R-3m CdCl2(0001) on P4/nmm BiOI(001) was studied in r²SCAN+rVV10 with HSE06 band edges, where its valence band offset (film relative to the substrate) equals -1.91 eV and its conduction band offset (film relative to the substrate) equals 0.942 eV.
P6₃mc PbI₂(0001)/P3̄m1 CaI₂(0001) was studied in r²SCAN+rVV10 with HSE06 band edges, where its valence band offset (film relative to the substrate) equals 0.402 eV and its conduction band offset (film relative to the substrate) equals -1.68 eV.
Fm3̄m LiCl(100)/R3̄m Sr₃P₂O₈(011̄2) was studied in r²SCAN+rVV10 with HSE06 band edges, where its valence band offset (film relative to the substrate) equals -0.118 eV and its conduction band offset (film relative to the substrate) equals 0.241 eV.
Within r²SCAN+rVV10 with HSE06 band edges, Fm3̄m LiI(110)/I4̄2d AgInS₂(101) is found to have a valence band offset (film relative to the substrate) of -0.414 eV and a conduction band offset (film relative to the substrate) of 3.10 eV.
R3̄m RbNdO₂(0001)/R3̄m KLaO₂(0001), fit 3 was studied in r²SCAN+rVV10 with HSE06 band edges (remark: 4f levels left out), where its valence band offset (film relative to the substrate) equals -0.178 eV and its conduction band offset (film relative to the substrate) equals -0.519 eV.
Fd3̄m ZnAl₂O₄(110)/Fd3̄m Si(110) was studied in r²SCAN+rVV10 with HSE06 band edges, where its valence band offset (film relative to the substrate) equals -3.26 eV and its conduction band offset (film relative to the substrate) equals 1.67 eV.
Within r²SCAN+rVV10 with HSE06 band edges, P2₁/c NdSe₂(100)/Fm3̄m PbS(100) (remark: 4f levels left out) is found to have a valence band offset (film relative to the substrate) of 0.161 eV and a conduction band offset (film relative to the substrate) of 0.162 eV.
P3̄m1 BaMg₂Bi₂(101̄1)/I4̄2d CuBS₂(110) was studied in r²SCAN+rVV10 with HSE06 band edges, where its valence band offset (film relative to the substrate) equals 2.54 eV and its conduction band offset (film relative to the substrate) equals 0.370 eV.
Within r²SCAN+rVV10 with HSE06 band edges, Fm3̄m NaBr(100)/P4₂/mnm FeGa₃(001) is found to have a valence band offset (film relative to the substrate) of -2.89 eV and a conduction band offset (film relative to the substrate) of 1.52 eV.
Within r²SCAN+rVV10 with HSE06 band edges, Fm3̄m KBr(100)/I4̄2d AgAlTe₂(101) is found to have a valence band offset (film relative to the substrate) of -2.45 eV and a conduction band offset (film relative to the substrate) of 1.11 eV.
Pm3̄m BaSnO₃(110)/F4̄3m CdS(110) was studied in r²SCAN+rVV10 with HSE06 band edges, where its valence band offset (film relative to the substrate) equals -1.46 eV and its conduction band offset (film relative to the substrate) equals -0.988 eV.
Fm3̄m LiI(100)/P4̄m2 InGaAs₂(001) [zincblende (100)], fit 2 was studied in r²SCAN+rVV10 with HSE06 band edges, where its valence band offset (film relative to the substrate) equals -1.99 eV and its conduction band offset (film relative to the substrate) equals 2.42 eV.
Within r²SCAN+rVV10 with HSE06 band edges, I4̄2d CuGaSe₂(110)/F4̄3m YNiSb(110) is found to have a valence band offset (film relative to the substrate) of -0.588 eV and a conduction band offset (film relative to the substrate) of 0.375 eV.
Fm3̄m KCl(100)/P4₂/ncm AuI(001) was studied in r²SCAN+rVV10 with HSE06 band edges, where its valence band offset (film relative to the substrate) equals -2.09 eV and its conduction band offset (film relative to the substrate) equals 2.40 eV.
Within r²SCAN+rVV10 with HSE06 band edges, I4₁/amd HfSiO₄(101)/P6₃/mmc BN(0001) is found to have a valence band offset (film relative to the substrate) of 0.0629 eV and a conduction band offset (film relative to the substrate) of 1.84 eV.
Within r²SCAN+rVV10 with HSE06 band edges, Pmc21 AlGaN2(010) [wurtzite (10-10)] on P42/ncm AuI(001) is found to have a valence band offset (film relative to the substrate) of -1.17 eV and a conduction band offset (film relative to the substrate) of 1.12 eV.